crystal  space group  system  method  remark  result
Ir4Zn3Si  I4/mmm  -  r²SCAN  -  heat of formation -0.41 eV per atom
TmCsSiS₄  P2₁2₁2₁  -  HSE  4f moments left out  magnetization M 0.00 μB/atom
OsGaO₄  I4₁md  -  r²SCAN  -  heat of formation -1.50 eV per atom
Mn7As10O18Br8  P-1  scheme: MBD-FI, parts: layers  HSE06 without dispersion (on r2SCAN+U+rVV10's structures)  -  HSE06 interlayer binding energy without van der Waals correction -0.9 meV/Å²